1. reaction Ir(CH2CHCH2)3(g) + AlCl3(g) + 3 H2(g) → IrAl(s) + 9/2 C2H4(g) + 3 HCl(g): CCSD(T) with measured sublimation enthalpies and rev-vdW-DF2's formation energy of the solid reaction enthalpy at 298 K 1.32 eV
2. Si(100)(2×1) with 0.5 ML OH and 0.5 ML H paired on each dimer, with OH confined to one side of the row, C atom (in C2H6Al; bonded to 3 H and Al; one of 2 alike) of reacted AlMe3 (split into C2H7AlO (with OH from the slab, on O) and CH3 (on Si)), coverage = 0.85/nm2: r²SCAN ΔSCF on r²SCAN+rVV10 geometries (remark: its lab check passed, but had no case like this; other products may be lower) core-level C 1s binding energy (from the vacuum level of the adsorbate-free surface, calibrated to one measured line) 288.00 eV